First-principles data

r²SCAN+rVV10 predicts that the reaction Ni(CO)4 → Ni(CO)3* + CO (neutral ligand's displacement) on OH-terminated α-Al₂O₃(0001) with a bridging-OH coverage of 15.3 per nm² (periodic surface cell, 1.37 nm²) has a Bader charge of reacting O (TS) of -1.48 e, a Bader charge of reacting Ni (TS) of 0.61 e and a Bader charge of reacting C (TS) of 1.15 e.